Formula  Symmetry  System  Method  Remark  Result
monoclinic Ga3PAsSb  Pm  Si_Ga center (site 6 of 6), substitution level 1/12  r²SCAN  doubtful  energy of substitution 1.5 eV
BeCd2Hg2S5  P1  -  HSE  -  V/N 23 Å^3/atom